DFT results

MgReH9 [R3] by DFT-HSE06 → theoretical Eg 6.02 eV